First-principles data

At the r2SCAN level, the (10-10) surface of NaPt3B (P6/mmm) (ending in Na2Pt2 over B and, on the other side, ending in B over 4 Pt) shows an averaged surface energy E_surf of 1.55 J/m^2 and an isotropic part of the mean tensile surface stress of 0.9 N/m. At the r²SCAN with HSE06 band edges level, the V_Au defect in BaAu2O4 (I41/a) (Δμ from equilibrium with the host's decomposition products) shows a formation energy E_f of the defect with charge +1 for a Fermi level at the top of the valence band of 3.06 eV, a formation energy E_f of the defect with charge 0 for a Fermi level at the top of the valence band of 4.03 eV, a formation energy E_f of the defect with charge -1 for a Fermi level at the top of the valence band of 5.63 eV, a formation energy E_f of the defect with charge -2 for a Fermi level at the top of the valence band of 7.90 eV and a formation energy E_f of the defect with charge -3 for a Fermi level at the top of the valence band of 10.22 eV. At the r²SCAN+rVV10 with HSE06 band edges level, the Br_Se defect in InSiSe3 (P-31m) (growth conditions most conducive to defect formation) (remark: further charges may be stable) shows a ΔH_f (E_F = E_VBM + E_g/2) of 0.19 eV. According to r²SCAN+rVV10, Y4CO (P2/m) has a net magnetization of 0.00 μB per atom. At the r2SCAN level, the (100) surface plane of ScRuPdGa (F-43m) (outermost layer half a layer of RuPd, subsurface ScGa) shows an isotropic surface stress f (tensile positive) of 2.1 N/m. According to r²SCAN+rVV10 with HSE06 band edges, the H_i defect in ZrOTe (P4/nmm) (growth conditions most conducive to defect formation) has a formation energy E_f of the defect with charge +1 for a Fermi level at the top of the valence band of 1.18 eV and a formation energy E_f of the defect with charge -1 for a Fermi level at the top of the valence band of 1.95 eV. According to DD-RSH-CAM, the H_i defect in luzonite-type InGa3P4 (P-43m) has a charge-state transition level (1+/1-) referenced to the VBM of 1.38 eV and a charge-state transition level (1+/1-) under the CBM of 0.77 eV. At the HSE06 level, a disordered solid solution of Zn(AlxGa1−x)2O4 (x = 0.375) (Fd-3m) shows a calculated band-gap energy (incl. SOC) of 4.91 eV. According to r²SCAN with HSE06 band edges, Rh on Al's site in alpha-Al2O3 (R-3c) (in the growth that favours it most) (remark: further charges may be stable) has a ΔH_f (E_F = E_VBM + E_g/2) of 0.81 eV. At the r2SCAN level, the (001) surface plane of IrAl4Ge (I41/amd) (outermost layer half a layer of IrGe, subsurface 4 Al) shows an isotropic surface stress f (tensile positive) of 0.2 N/m. At the r²SCAN+rVV10 with HSE06 band edges level, the H_i defect in PtO2N2 (R-3m) (Δμ from equilibrium with the host's decomposition products) shows a formation energy E_f of the defect with charge +1 for a Fermi level at the top of the valence band of -0.69 eV, a formation energy E_f of the defect with charge 0 for a Fermi level at the top of the valence band of 1.48 eV and a formation energy E_f of the defect with charge -1 for a Fermi level at the top of the valence band of 3.91 eV. According to r2SCAN, a dilute Ti solute in Ba4Si23 (Pm-3n) (remark: it replaces Si; with a chemical potential of 0.0 eV for the replaced atom) has a heat of solution with respect to the pure elemental solute of -0.02 eV. According to HSE06, the (100) surface of C3H8Cl5N2NaO2Os (P-1) (ending in Cl (out of H2ClO) over H2O (out of H2ClO) and Cl, from the bulk band edges) has a CBM depth below vacuum of 5.40 eV. According to r2SCAN, the (101) surface plane of BaPdSn3 (I4mm) (outermost layer Ba, subsurface Sn and Sn) has a vacuum work function of 2.11 eV. According to HSE06, the W_Nb defect in B-niobia (remark: further charges may be stable) has a zero-phonon line (ZPL) for hole capture at q = 0 of 3.53 eV, a relaxation energy E_rel (hole capture, initial charge 0) of 0.73 eV, a ⟨ħω⟩ (h⁺ capture, initial q = 0) of 91 meV, a Huang–Rhys factor (lower bound) for hole capture in the 0 charge state of 8.0, a ΔE_b (classical, nonradiative hole capture, q = 0) of 2.71 eV and a peak emission energy E_em for hole capture at charge 0 (if radiative) of 2.80 eV. According to r2SCAN, the neutral V_La defect in matlockite-type lanthanum oxide chloride (La-rich) has a formation energy E_f of 13.28 eV. At the r²SCAN with HSE06 band edges level, the V_Zn defect in Zn4O(AsO4)2 (P21/c) (Wyckoff 4e, x = 0.29, y = 0.74, z = 0.96) shows a N_unpaired (q = +3) of 1, a N_unpaired (q = +2) of 0.00, a N_unpaired (q = 0) of 0.00, a N_unpaired (q = -1) of 1 and a N_unpaired (q = -2) of 0.00. At the r²SCAN+U level, SrV3O7 (Pmmn) shows an energy above the ground-state hull of 10 meV atom⁻¹ and a density of 3.92 g/cm^3. At the r²SCAN+rVV10 level, the (10-1) surface of InTe2Se (P21/m) (ending in Te (out of TeSe) over Se (out of TeSe) and Te) shows a surface energy γ of 0.40 J/m^2. According to r²SCAN+rVV10, the (130) surface plane of Ba3Sb4 (Fdd2) (outermost layer Sb, subsurface Sb and 3 Ba, from the bulk band edges) has a CBM depth below vacuum of 3.30 eV. According to r2SCAN, the (11-1) surface of AuPO4 (C2/c) (ending in O (out of PO2) over PO (out of PO2) and O) has an energy of the lowest unoccupied surface state below the CBM of 0.14 eV and an isotropic surface stress f (tensile positive) of -0.6 N/m. According to r2SCAN, the (100) surface of TaRh2 (Pnma) (ending in Rh over Rh and Ta) has an isotropic surface stress f (tensile positive) of 3.3 N/m. According to r²SCAN+rVV10, AmS2Br2 (C2/m) has a volume of 29.8 A^3/atom. According to r²SCAN+rVV10, the (10-14) surface plane of Na2Hf(OH)6 (R-3) (outermost layer H, subsurface OH, NaOH and O, from the bulk band edges) has a CBM depth below vacuum of 0.29 eV.